First-principles data

Calculations on a neutral vacancy on the Ga sublattice (V_Ga) (5-fold site) in Sr₂Pt₄Ga₃As (C222, No. 21) (30-atom simulation cell) with hybrid DFT (HSE06) yield an average DOS within approximately ±0.4 eV of the Fermi level of 0.271 states/eV per atom.
With DFT-PBEsol, we obtain for a (110) film of Ti3RhPt2 (about 8 Å thick ({110} on the underlying tetragonal axes), with Au for the outermost Pt) an average nearest-neighbor distance of 2.669 Å, a thickness t measured between outermost atomic centres of 6.302 Å and a substituent–host NN distance in the slab of 2.728 Å.
Calculations on AgZnAlTe₃ (P1, No. 1) with DD-RSH-CAM yield a calculated E_gap of 1.73 eV.
Calculations on Fe₆B₂Ge (Immm, No. 71) with DFT-PBEsol yield a lattice constant a of 6.624 Å, a b-axis length of 6.935 Å and a cell length c of 7.595 Å.